Within PBEsol on HSE06 geometries, Ag at the Si position (AgSi) in 3C-silicon carbide (#216) (3C polytype, charge -2, spin 1/2, about C3v symmetry, nucleus: Ag with 4 C at 2.15 to 2.16 Å, part of the defect, 2.16 Å from the atom with the most spin) (remark: transition-metal guests' couplings missed their lab check; a mean over unlike nuclei or directions; the orbital term is left out, and may be large) is found to have a silver-107 anisotropic hyperfine interaction parameter b (with A∥ = a + 2b) of -17.8 MHz.